Computed values

LaCu4In [Cmmm] by r2SCAN meta-GGA => electron-phonon coupling constant λ 0.408, electrons' mean free path at 300 K 6.116 nm